Simulation summary

Within BLYP, the Cr-Co-Ir compound CrCoIr2 (P4/mmm) (remark: doubtful: it includes the strain energy of another functional's geometry) is found to have an energy of mixing from CrIr3 and CrCo3 in the Pm-3m structure of -54.29 meV/atom.
the Cr-Co-Ir compound Cr2Co3Ir3 (Fmmm) was studied in BLYP (remark: doubtful: it includes the strain energy of another functional's geometry), where its energy of mixing from CrIr3 and CrCo3 in the Pm-3m structure equals -49.57 meV/atom.